DFT results

cubic ScCoNiGa in F-43m; DFT-r2SCAN; atomic volume 13.5 Å³/atom